Sb (0001) surface (#166), A7 structure, 19.4 Å slab, relaxed in the 1×1 cell, cut between atomic planes 2.37 Å apart, for the outermost Sb atom by DFT (r2SCAN) => out-of-plane displacement Δz from the bulk site (positive outward) 0.02 Å, in-plane displacement from the bulk position 0.00 Å, Bader effective charge Q -0.02 e, shortest Sb-Sb interatomic distance 2.923 Å
Ni (Fm-3m), kink in the B step (close-packed, with a triangular microfacet) on the (111) surface, unreconstructed, from the vicinal (13 15 7) surface with kinks 8.6 Å apart and terraces 7.1 Å wide, mean over the Ni atoms with 7 neighbours within 2.94 Å by DFT (PBEsol) => z − z_bulk (z along the outward normal of the vicinal surface) -0.11 Å, average relative bond-length change Δd/d_bulk -1.9 %, ε_d − E_F (occupied states only) -1.71 eV, atomic moment μ_at 0.74 μB
FePt (001) surface (#123), L1₀, 18.6 Å slab relaxed in a 1×1 surface cell, cleaved between planes 1.86 Å apart, Fe-terminated on one face and Pt-terminated on the other, Pt atom 1.81 Å below the outermost atom of the Fe-terminated face by DFT (PBEsol) => out-of-plane displacement Δz from the bulk site (positive outward) 0.01 Å, in-plane displacement from the bulk position 0.00 Å, Bader effective charge Q -0.65 e, minimum Pt-Fe distance 2.623 Å, atomic moment μ_at 0.34 μB
MoC (0001) surface (#187), isostructural with WC, relaxed (1×1) slab 16.9 Å thick, cleaved at a 1.41 Å layer spacing to give one Mo face and one C face, for C lying 1.33 Å deeper than the outermost atom of the Mo face by DFT (r2SCAN) => out-of-plane displacement Δz from the bulk site (positive outward) 0.05 Å, in-plane displacement from the bulk position 0.00 Å, Bader effective charge Q -1.26 e, minimum C-Mo distance 2.143 Å